Sc3CSbN (space group P-3m1)
functional: r2SCAN meta-GGA
average Sc Bader charge: 1.69 e
average C Bader charge: -2.14 e
average Sb Bader charge: -0.95 e
average N Bader charge: -1.98 e

Sr3Ce2HfN6 (space group C2/m)
functional: r2SCAN meta-GGA
m$_{e}$* (DOS): 1.4 m_0
conduction-band effective DOS at room temperature: 4.2e+19 cm^-3
energy of the next conduction band above the lowest one: 0.12 eV
hole mass: 1.6 m_0
hole DOS effective mass: 3.5 m_0
N$_{V}$ (300 K): 1.6e+20 cm^-3

BaPu(AsO$_{4}$)$_{2}$ (space group #12)
functional: HSE06 hybrid DFT
calculated E$_{gap}$: 3.26 eV

MnSi (space group #14)
functional: r2SCAN meta-GGA
elastic constant C$_{46}$: 0.3 GPa